Calculations on Na4BaAs2 (R-3m) with HSEsol yield an electron effective mass m* of 0.11 m0. Calculations on ZnCdGe2O6 (R3) with PBEsol yield a harmonic average of the effective mass of holes over crystal directions of 1.855 m0 and a mixing enthalpy with respect to R3c ZnGeO3 and R3c CdGeO3 of 21.57 meV per atom. With r2SCAN, we obtain for Cs2Na4CuAgO4 (Cmmm, #65) (remark: doubtful) an electron effective mass m* of 0.54 m0. With r2SCAN, we obtain for the (10-10) surface of Y3As2Bi (P-3m1) (3.6 Å film) a surface energy σ of 1.41 J m-2. With vdW-DF-C09, we obtain for Ga substituting for B in RuB2 (Pmmn) (25% Ga) an electronic density of states near the Fermi level (within about 0.4 eV) of 0.306 states/eV per atom. With SevenNet-l3i5 (machine-learned potential), we obtain for the (110) facet of AgAuSn (F-43m, #216) (9.0 Å slab) a surface energy σ of 0.50 J m-2. With PBEsol, we obtain for the (100) surface of AlHfNbO6 (P42nm) (7.0 Å film) a valence band maximum below the vacuum level of 7.44 eV. With MS-PBEl, we obtain for a two-dimensional structure of ordered MoSe0.5Te1.5 (P2/m, #10) (4 monolayers) an electron affinity (EA) of 4.05 eV. With PET-OMAD-S (machine-learned potential), we obtain for Au5Ga2Ge2 (C2/m, #12) a heat of formation of -0.07 eV atom⁻¹. Calculations on Ti substituting for Si in NiSi2 (Fm-3m) (1 in 16) with SCAN (remark: doubtful: it includes the strain energy of another functional's geometry) yield an energy of substitution of -0.73 eV. With HSE06, we obtain for the (010) facet of RhCu5Al6 (Cmmm, #65) (6.3 Å slab) (remark: doubtful: it includes the strain energy of another functional's geometry) a surface energy σ of 1.15 J m-2. Calculations on Li3Al2GaO6 (C2/m, #12) with LDA yield an electron effective mass m* of 0.54 m0. With MS-B86bl, we obtain for the In_{Si} defect in LaPdGa2Si (C2, #5) (1 out of 5) an electronic density of states near the Fermi level (within about 0.4 eV) of 0.309 states/eV per atom. With HSE06, we obtain for the neutral Vac_{La} defect (next to 1 Ge and 5 Se) in La5GeSe4 (I4/m, #87) (relative to the pure elements, supercell of 30 atoms) (remark: doubtful: it includes the strain energy of another functional's geometry) an energy of formation of 2.74 eV. Calculations on Hf2InTe4 (P2/m) with r2SCAN yield a unit cell dimension a of 6.943 Å, a b of 4.019 Å and a c lattice constant of 8.567 Å. With HSE06, we obtain for In3As2Sb (P63mc) a theoretical HOMO-LUMO gap of 0.170 eV.